{"formula": "tetragonal Zr-Ru-Rh compound Zr2RuRh", "sg": "#123", "xc": "r2SCAN", "unscreened plasma energy of free electrons [eV]": 5.63, "least unscreened plasma energy over polarisations [eV]": 5.56, "lowest plasmon [eV]": 11.52, "sunlight absorbed by an opaque piece [%]": 43, "daylight through a 10 nm film [%]": 30, "width of hyperbolic range [eV]": 0.00}
{"formula": "orthorhombic rubidium potassium vanadium sulfide (Rb2KVS4)", "sg": "#59", "xc": "HSE06", "calculated least direct gap [eV]": 2.31, "calculated band gap with spin-orbit coupling [eV]": 2.31}